HSE06 on r²SCAN+rVV10 geometries predicts that rutile TiO2 with 4 Al for Ti and 2 O vacancies in 12 formula units (lowest arrangement found, stress-free) (remark: not checked against measurements) has an energy relative to 0.667 rutile TiO2 + 0.167 corundum Al2O3 of 240.1 meV per formula unit.